Simulation summary

At the hybrid DFT (HSE06) level, a neutral Sc vacancy (site 2 of 2) in Sc3PdAg3O8 in C2/m (30-atom cell, from the pure elements) (remark: doubtful: it includes the strain energy of another functional's geometry) shows a ΔEf of 13.4 eV.